NpSn2 (Cmmm) was studied in DFT-r2SCAN, where its net moment equals 0.00 μB/atom.
Within r²SCAN+rVV10, GeNF (R-3m) is found to have a net moment of 0.00 μB/atom.
Within DFT-r2SCAN, NaTi2Cd2C (P-3m1) is found to have a net moment of 0.00 μB/atom.
Ti2CH (P3m1) was studied in DFT-r2SCAN, where its net moment equals 0.00 μB/atom.